{"compound": "SnRhTe", "space_group": "P2_1/c, No. 14", "system": "pressurized to 0.5 GPa", "method": "M05-2X", "calculated VBM–CBM gap [eV]": 2.72}
{"compound": "Zn2Cd3Se4Te", "space_group": "Imm2, No. 44", "method": "r2SCAN", "calculated VBM–CBM gap [eV]": 0.84}
{"compound": "TiPbS3", "space_group": "Pm-3m, No. 221", "method": "TASK", "remark": "doubtful: the gap is so narrow that the bands may be crossed or inverted", "calculated VBM–CBM gap [eV]": 0.12}
{"compound": "Sn2CdNa6", "space_group": "C2/m, No. 12", "system": "(100) in-plane biaxial strain of -3%, no out-of-plane cell relaxation", "method": "AM05", "calculated VBM–CBM gap [eV]": 0.00}